We ran scalar-relativistic PBE0 on an isolated neutral N–Sc atom pair (collision treated classically, repulsive wall only, lowest state found, as a function of relative translational energy) (remark: not checked against measurements; the basis may hold a barely bound electron too tightly) and found that its momentum transfer cross-section σ_mt at a collision energy of 300 eV is 1.16 Å², its momentum transfer cross-section σ_mt at a collision energy of 1000 eV is 0.520 Å² and its momentum transfer cross-section σ_mt at a collision energy of 3000 eV is 0.207 Å².
When a substrate-free brookite-type TiO2 film ((111) orientation, 4 cation layers) (hkl relative to a 9.2 Å × 5.4 Å × 5.1 Å cell, unpassivated) is calculated with LDA on r2SCAN+rVV10 geometries (remark: not checked against measurements), the specific surface energy (mean of both faces) is 1.12 J/m² and the magnitude of the vacuum-level step across the film is 0.00 eV.
We ran r2SCAN+rVV10//rev-vdW-DF2 on acac ligand transfer from adsorbed Ru(acac)2 to the Ru(0001) surface leaving adsorbed Ru(acac) (acac: acetylacetonate) (remark: the same calculation in rev-vdW-DF2 missed its lab check) and found that its reaction barrier measured from the adsorbed reactant is 0.91 eV.
We ran BEEF-vdW on rescaled rev-vdW-DF2 geometries on Co-substituted Al(111) (one host atom replaced in the top layer) (remark: the same calculation in rev-vdW-DF2 missed its lab check on pure metals; a lower magnetic state may have been missed) and found that its substitution energy E_sub (Co from FM bulk Co, Al to bulk Al) is -0.35 eV.
We ran r2SCAN+SOC + Boltzmann transport on Nb2B3 (niobium boride) [Cmcm] (remark: the same calculation in r2SCAN missed its lab check) and found that its ρ_ph along the a axis at 373 K is 16.5 micro-ohm cm, its electron-phonon resistivity at 373 K along [010] is 22.9 micro-ohm cm, its phonon-limited electrical resistivity along c at 373 K is 12.3 micro-ohm cm and its directionally averaged electron-phonon resistivity at 373 K is 16.2 micro-ohm cm.
When trichloro(propyl)silane adsorbed on clean Mo(110) surface (10 Pa gas pressure, 1.12 nm² cell) is calculated with transition-state theory on optB88-vdW//r2SCAN+rVV10 (remark: not checked against measurements), the log₁₀ of the equilibrium fractional surface coverage of the undissociated molecule at 250 °C, reactions excluded is -4.7.
When the surface reaction Mo(NH)I3(ads) → MoI3(ads) + NH(ads) on Mo/N-terminated β-Mo2N(001) is calculated with harmonic transition-state theory on optB88-vdW//rev-vdW-DF2 (remark: the same calculation in rev-vdW-DF2 missed its lab check on barriers; the program warned about an electronic state; only an estimate, as no saddle converged), the log10 of the forward rate coefficient in s⁻¹ at 200 °C is 2.8, the log10 of the forward rate coefficient in s⁻¹ at 300 °C is 4.6 and the log10 of the forward rate coefficient in s⁻¹ at 400 °C is 5.9.
We ran G₀W₀@r2SCAN + r2SCAN relaxation energies on silicon at an interstitial site in rhombohedral yttrium oxyfluoride (remark: a lower state may be missing; the host's gap may be too narrow; the carriers probably lie mostly on the host's atoms; not converged with the cell's size; not checked against measurements) and found that its transition level ε(0/-2) measured from the VBM is 5.63 eV.
When C2/m β-Ga2O3 with 4.17% In-for-Ga substitution (1.6×10²¹ dopants per cm³) (periodic neutral impurity centers of C_1h symmetry, 6 O in the first coordination shell, pristine r2SCAN lattice vectors, non-SOC calculation) is calculated with HSE06 on r2SCAN geometries (remark: not checked against measurements), the ΔE_V on doping (host-core aligned) is -0.011 eV, the VBM spectral weight is 97 %, the indium character of the valence band edge is 0.5 %, the E_C(doped) − E_C(undoped) with the host cores aligned is 0.012 eV, the unfolded spectral weight of the conduction band minimum is 99 % and the In character of the CBM is 3.2 %.
We ran PBEsol (partly with r2SCAN force constants) + T-matrix and Boltzmann transport on carbon-site zinc in 3C-silicon carbide (charge state +4, off-site Zn (interstitial–vacancy-like), free-carrier scattering neglected, defect concentration 1×10²⁰ cm⁻³, 300 K, RTA) (remark: the same calculation in r2SCAN missed its lab check on dopants that give free carriers; the defect's scattering is probably a little low; may not be converged in the phonon mesh; from a small supercell, whose images affect the defect strongly) and found that its frequency below which phonons carry 50% of the heat is 1.8 THz and its phonon MFP at 50% thermal conductivity accumulation is 2900 nm.
We ran PBE0-D3(BJ)//ωB97X-D3(BJ) on the gas-phase oxidative addition PtCl2(CO) + CH3OH → PtH(CH3O)Cl2(CO) (remark: the same calculation in ωB97M-V missed its lab check on activation energies) and found that its ΔH‡(298 K) relative to separated reactants on the singlet surface is 66.8 kJ/mol.
When interstitial O in amorphous Ga-Zn oxide (Ga:Zn = 1:5) is calculated with DD-PBE0 (remark: a learned potential made the glass; not checked against measurements, and a related check on crystals missed), the transition energy E(0/-2), standard deviation over sites is 0.11 eV and the standard deviation across defect sites of the 0/-2 thermodynamic transition level measured from the valence band edge is 0.12 eV.
We ran scalar-relativistic r2SCAN on an isolated neutral Zr–La atom pair (most stable electronic state found) and found that its E(HOMO) at a distance of 0.8 Å is -3.05 eV, its E(HOMO) at a distance of 0.9 Å is -3.64 eV, its E(HOMO) at a distance of 1 Å is -3.61 eV, its E(HOMO) at a distance of 1.1 Å is -3.92 eV, its E(HOMO) at a distance of 1.2 Å is -3.89 eV and its E(HOMO) at a distance of 1.3 Å is -3.83 eV.
When Ar trapped at a vacancy of Ru in RuAl (ruthenium aluminide) [Pm-3m] (Ar surrounded by 8 Al and 6 Ru, including the cost of creating the vacancy, relative to gas-phase Ar and pure elemental Ru) is calculated with r2SCAN+rVV10 on rescaled r2SCAN geometries (remark: not checked against measurements), the E_sol (no ZPE) is 7.38 eV and the solution energy E_sol with r²SCAN ZPE is 7.41 eV.
When the first transition state in the aqueous cleavage of the Si-Si bond of Si(SiH3)(OH)2-SiH3 (a cluster model of silicon) by OH⁻ with N(CH3)4⁺ (3 further explicit waters, etchant at 1 mol/L, its parts already together, associative path; at this point: Si-O forms) is calculated with B3LYP-D4/C-PCM, the Si–Si(leaving group) distance is 2.337 Å, the imaginary frequency magnitude is 99 cm⁻¹, the Si···O distance for the bond being formed is 2.393 Å and the entering group–reaction centre–leaving group angle is 75 degrees.
When rutile TiO2 with 2 La for Ti and 1 O vacancy in 12 formula units (lowest arrangement found, stress-free, space group P1) is calculated with HSE06 on r2SCAN+rVV10 geometries (remark: not checked against measurements; the rutile cell is probably only metastable; the rutile cell is partly reconstructed; the rutile cell can't hold a distortion that may lower it), the calculated E_gap is 3.96 eV.
When the reaction C2H2* → 2 CH* on Rh(111) precovered with 4.0 C per nm² (1.01 nm² cell) is calculated with harmonic transition-state theory on optB88-vdW//rev-vdW-DF2 (remark: the same calculation in rev-vdW-DF2 missed its lab check on clean surfaces' barriers; the barrier may be far too high, as the top wasn't joined to the reactant; no saddle, as the path falls straight to the products), the log10 of the forward rate coefficient in s⁻¹ at 200 °C is 5.2, the log10 of the forward rate coefficient in s⁻¹ at 300 °C is 6.5, the log10 of the forward rate coefficient in s⁻¹ at 400 °C is 7.4 and the log10 k_b (s⁻¹ per site, unit coverages) at 300 °C is 4.8.
We ran r2SCAN with half a core hole on an O atom (neighbours Ga at 1.90 Å (which has 4 O), Zn at 1.99 Å (4 O), In at 2.23 Å (6 O), In at 2.27 Å (5 O)) in amorphous In-Ga-Zn oxide (In:Ga:Zn = 2:1:2) (defect-free, quenched sample 4, rearranged to a lower form, 1 eV broadening, energy scale calibrated to ZnO's measured peak) (remark: not checked against measurements; a learned potential made the glass) and found that its oxygen K-edge photoabsorption cross section at peak 1 of 2 is 0.91 Mb and its maximum cross-section σ_max of O K-edge absorption peak 2 of 2 is 1.42 Mb.
We ran optB88-vdW//rev-vdW-DF2 on the H-transfer step from adsorbed HCHO to the Pt(111) surface, HCHO* → HCO* + H* (remark: the same calculation in rev-vdW-DF2 missed its lab check) and found that its reaction barrier measured from the adsorbed reactant is 0.20 eV and its transition-state energy referenced to the vapor-phase reactant is -0.46 eV.
When one Rh atom on free-standing pristine graphene is calculated with RPBE on r2SCAN+rVV10 geometries (remark: the same calculation in r2SCAN+rVV10 missed its lab check), the binding energy at the global-minimum site with respect to the free atom, positive if bound is 0.90 eV and the E_TS (through-sheet penetration, free atom = 0) is 7.03 eV.
When an In atom (with a share of the trapped electrons; neighbours O at 2.10, 2.19, 2.32, 2.34 and 2.47 Å; nearest metal In at 2.84 Å; 2.22 Å from the defect) at an O vacancy (charge 0; the missing O was bonded to 4 In; nearest metals In at 2.1 Å, In at 2.2 Å, In at 2.6 Å, In at 2.7 Å and Zn at 3.3 Å) in a-In-Zn-O (cation ratio In:Zn = 5:1) is calculated with r2SCAN ΔSCF (remark: not checked against measurements; a learned potential made the glass; the structure isn't a minimum in HSE06), the In 3d core-level shift (CLS) from the mean In binding energy in the pristine film is -0.19 eV.
We ran rev-vdW-DF2 on r2SCAN+rVV10 geometries on the reaction Y-O + HF → Y-F + H-O of one molecule with one Y-O bond in amorphous Y2Si2O7 (mean over 3 typical bonds) (remark: the same calculation in r2SCAN+rVV10 missed its lab check on reaction energies; a learned potential made the glass; the search is unsure in glasses with a metal; many such bonds gave no path; at some sites the attacked bond doesn't fully break) and found that its E(product) − E(empty glass) − E(free molecule) is -0.42 eV.
When the reaction MoCl5 → MoCl4* + Cl* at a full inhibitor layer of acetic acid (bound by AcOH → C2H3O2* + ½ H2; 6.8 per nm²) on bare Co(0001) (1.47 nm² cell, gas at 10 Pa) is calculated with transition-state theory on optB88-vdW//r2SCAN+rVV10 (remark: not checked against measurements; a product has no bond to the surface, and might desorb; each molecule is taken to wait as the bound ion; from a constrained structure, not a true saddle; the inhibitors move aside, over an unknown barrier; with estimated vibrations), the log10(k_rev/s⁻¹) at 400 °C is 5.6.
We ran HSE06 hybrid DFT on self-trapped holes (a peroxide at charge +2) in amorphous InGaZnO4 (cooled at 270 K/ps) (on atoms within a few Å of an O site at the top of the valence band, originally bonded to Ga at 1.82 Å, Zn at 1.86 Å, In at 2.24 Å, Fermi level at the conduction band minimum, against the perfect film) (remark: a learned potential made the glass; not checked against measurements, and a related check on crystals missed; one site in one model) and found that its energy of formation for charge state +2 is 3.80 eV.
When the W_S–V_S complex with the vacancy across the layer in free-standing monolayer 2H-WS2 is calculated with r2SCAN+rVV10, the stable charge state at midgap Fermi level is 0.00 e.
We ran transition-state theory on optB88-vdW//r2SCAN+rVV10 on the reaction Ru(EtCp)2 → C14H17Ru* + H* (by C-H scission, and then H2O leaves to the gas; Ru(EtCp)2 = bis(ethylcyclopentadienyl)ruthenium) at a full inhibitor layer of acetylacetone (enol) (bound by Hacac + OH* → C5H7O2* + H2O; 2.8 per nm²), less one molecule per cell, on wurtzite CoO(0001) with 5.7 bridging OH per nm² (a model of native cobalt oxide) (10 Pa gas pressure, 1.40 nm² cell) (remark: not checked against measurements; an unconfirmed saddle; this method nearly closes the oxide's gap; with estimated vibrations) and found that its Arrhenius activation energy of the reaction from the adsorbed state at 250 °C is 1.11 eV, its log k (base 10, k in s⁻¹) for the surface reaction from the adsorbed state at 250 °C is 2.1, its log10(k_rev/s⁻¹) at 250 °C is 12.1 and its log10 of the reactive sticking coefficient at 250 °C is -8.8.
When the gas-phase ligand exchange RhF6 + Al(CH3)2Cl → RhClF5 + Al(CH3)2F is calculated with PBE0-D3(BJ)//ωB97X-D3(BJ) (remark: not checked against measurements), the enthalpy change of the reaction at 298 K is -57.2 kJ/mol.
When copper-site beryllium in Cu2O (dicopper oxide) [Pn-3m] is calculated with HSE06 hybrid DFT (remark: this method missed its lab check), the upper limit of the stable charge-state range is 1 e and the lowest value of q among the stable charge states is -1 e.
We ran r2SCAN meta-GGA on a free-standing 1.08 nm thick (010) film of PtSi [Pnma] (6 atomic layers, 300 K, current along [001]) (remark: not checked against measurements) and found that its ballistic conductance per unit width G/W is 4.83 G₀/nm, its ballistic conductance per unit cross-sectional area is 0.345 ×10¹⁵ S/m², its per-area ballistic conductance ratio (G/A)/(G/A)_bulk is 0.884 and its fraction of bulk conductivity at the same constant scattering time is 0.519.
We ran scalar-relativistic LDA on an isolated neutral Fe–Cd atom pair (lowest-energy electronic solution found, vs. two non-interacting atoms) (remark: not checked against measurements) and found that its E_int at R = 0.3 Å is 7964.2 eV, its E_int at R = 0.35 Å is 5353.7 eV, its E_int at R = 0.4 Å is 3726.0 eV, its E_int at R = 0.45 Å is 2681.1 eV, its E_int at R = 0.5 Å is 1970.6 eV and its E_int at R = 0.6 Å is 1044.2 eV.
We ran ωB97M-V//ωB97X-D3(BJ) on an intermediate complex in the gas-phase oxidative addition reaction of IrCl3 with H2 yielding IrH2Cl3 (triplet, both the breaking and the forming bonds present) (remark: not checked against measurements; strong spin-orbit coupling is left out) and found that its enthalpy relative to the separated reactants at 298 K is -57.5 kJ/mol.
We ran HSE06 hybrid DFT on Te-alloyed polar Pca2₁ Hf0.5Zr0.5O2 with Te on 6.25% of cation sites (cell and ions relaxed to zero stress, single Hf15Zr15Te2O64 SQS cell) and found that its mean strain-clamped static permittivity, electronic plus ionic is 23.5, its static relative permittivity ε_r along the long axis a at constant strain is 21.2, its ε_22(0), electronic plus ionic, at fixed strain is 25.5 and its low-frequency dielectric constant along [001], the polar axis, at constant strain is 23.8.